When electrons in NaAl(PO4)F (C2/c) is calculated with r2SCAN + spin-orbit coupling, the Seebeck coefficient at 600 K (doping 1e+18 per cm³) is -489 μV/K, the Seebeck coefficient at 600 K (doping 1e+19 per cm³) is -294 μV/K and the Seebeck coefficient at 600 K (doping 1e+20 per cm³) is -121 μV/K.

We ran HSE06 + spin-orbit coupling on mobile holes (h⁺) in Y2GeO5 (No. 15) and found that its Seebeck coefficient at 600 K (doping 1e+18 per cm³) is 738 μV/K, its Seebeck coefficient at 600 K (doping 1e+19 per cm³) is 540 μV/K, its Seebeck coefficient at 600 K (doping 1e+20 per cm³) is 341 μV/K and its Seebeck coefficient at 600 K (doping 1e+21 per cm³) is 133 μV/K.

When mobile holes (h⁺) in La2CaS2F4 (No. 139) is calculated with HSE06 + spin-orbit coupling, the Seebeck coefficient at 600 K (doping 1e+18 per cm³) is 618 μV/K, the Seebeck coefficient at 600 K (doping 1e+19 per cm³) is 421 μV/K, the Seebeck coefficient at 600 K (doping 1e+20 per cm³) is 234 μV/K and the Seebeck coefficient at 600 K (doping 1e+21 per cm³) is 106 μV/K.

We ran HSE06 + spin-orbit coupling on electrons in W2NiB2 (Immm) and found that its Seebeck coefficient at 600 K (doping 1e+18 per cm³) is 0 μV/K, its Seebeck coefficient at 600 K (doping 1e+19 per cm³) is -1 μV/K, its Seebeck coefficient at 600 K (doping 1e+20 per cm³) is -11 μV/K and its Seebeck coefficient at 600 K (doping 1e+21 per cm³) is -61 μV/K.

When electron transport in MoY2O6 (No. 15) is calculated with HSE06 + spin-orbit coupling (remark: The electrons are so heavy that they may hop rather than move in bands, which the calculation assumes), the Seebeck coefficient at 600 K (doping 1e+18 per cm³) is -805 μV/K, the Seebeck coefficient at 600 K (doping 1e+19 per cm³) is -606 μV/K, the Seebeck coefficient at 600 K (doping 1e+20 per cm³) is -408 μV/K and the Seebeck coefficient at 600 K (doping 1e+21 per cm³) is -207 μV/K.

When electron transport in BeP2 (No. 14) is calculated with r2SCAN + spin-orbit coupling, the Seebeck coefficient at 600 K (doping 1e+18 per cm³) is -604 μV/K, the Seebeck coefficient at 600 K (doping 1e+19 per cm³) is -406 μV/K, the Seebeck coefficient at 600 K (doping 1e+20 per cm³) is -216 μV/K and the Seebeck coefficient at 600 K (doping 1e+21 per cm³) is -79 μV/K.

We ran HSE06 + spin-orbit coupling on mobile holes (h⁺) in Mg(H2PO4)2·2H2O (No. 14) (remark: The holes are so heavy that they may hop rather than move in bands, which the calculation assumes) and found that its Seebeck coefficient at 600 K (doping 1e+18 per cm³) is 827 μV/K, its Seebeck coefficient at 600 K (doping 1e+19 per cm³) is 629 μV/K, its Seebeck coefficient at 600 K (doping 1e+20 per cm³) is 430 μV/K and its Seebeck coefficient at 600 K (doping 1e+21 per cm³) is 229 μV/K.

We ran r2SCAN + spin-orbit coupling on electron transport in AlGaZnO4 (No. 74) and found that its Seebeck coefficient at 600 K (doping 1e+18 per cm³) is -435 μV/K, its Seebeck coefficient at 600 K (doping 1e+19 per cm³) is -242 μV/K and its Seebeck coefficient at 600 K (doping 1e+20 per cm³) is -87 μV/K.

We ran HSE06 + spin-orbit coupling on electron transport in RuTiGe (No. 46) and found that its Seebeck coefficient at 600 K (doping 1e+18 per cm³) is 4 μV/K, its Seebeck coefficient at 600 K (doping 1e+19 per cm³) is 4 μV/K, its Seebeck coefficient at 600 K (doping 1e+20 per cm³) is 4 μV/K and its Seebeck coefficient at 600 K (doping 1e+21 per cm³) is -5 μV/K.

When holes in GeSbTe3 (R-3) is calculated with HSE06 + spin-orbit coupling, the Seebeck coefficient at 600 K (doping 1e+18 per cm³) is 240 μV/K, the Seebeck coefficient at 600 K (doping 1e+19 per cm³) is 373 μV/K, the Seebeck coefficient at 600 K (doping 1e+20 per cm³) is 192 μV/K and the Seebeck coefficient at 600 K (doping 1e+21 per cm³) is 51 μV/K.

When holes in AsSeS (P21) is calculated with r2SCAN + spin-orbit coupling (remark: The undoped crystal's own electrons and holes change the coefficient by 10 μV/K or more up to 10¹⁸ per cm³ at 900 K, and the second set's often at heavier doping and lower temperature too. Those values hang on the gap, and on giving electrons and holes the same relaxation time. r2SCAN usually makes a gap too narrow. HSE06 gives these bands a gap of 1.90 eV), the Seebeck coefficient at 600 K (doping 1e+18 per cm³) is 660 μV/K, the Seebeck coefficient at 600 K (doping 1e+19 per cm³) is 462 μV/K, the Seebeck coefficient at 600 K (doping 1e+20 per cm³) is 271 μV/K and the Seebeck coefficient at 600 K (doping 1e+21 per cm³) is 104 μV/K.

When mobile holes (h⁺) in CuBiCaS3 (No. 11) is calculated with r2SCAN + spin-orbit coupling (remark: The undoped crystal's own electrons and holes change the coefficient by 10 μV/K or more up to 10¹⁹ per cm³ at 600 K and up to 10²⁰ at 900 K, and the second set's often at heavier doping and lower temperature too. Those values, of which some even have their sign reversed, hang on the gap, and on giving electrons and holes the same relaxation time. r2SCAN usually makes a gap too narrow. HSE06 gives these bands a gap of 1.22 eV), the Seebeck coefficient at 600 K (doping 1e+18 per cm³) is 147 μV/K, the Seebeck coefficient at 600 K (doping 1e+19 per cm³) is 460 μV/K, the Seebeck coefficient at 600 K (doping 1e+20 per cm³) is 278 μV/K and the Seebeck coefficient at 600 K (doping 1e+21 per cm³) is 61 μV/K.